Calculated properties

[r2SCAN+rVV10] C8H16HgN6S2 (C2/c): ΔE_f = -0.07 eV per atom